DFT results

Nb2Si25C27 in R3m, far configuration by r²SCAN => shortest distance between the two Nb atoms 5.385 Å
Nb2Sb12Te21 in P1, two solute atoms near each other by r2SCAN+rVV10 => shortest distance between the two Nb atoms 3.264 Å
Ir-Nb-Sn compound Ir4NbSn7 in Amm2, middle one of the dopant pairs by r²SCAN => shortest distance between the two Nb atoms 4.440 Å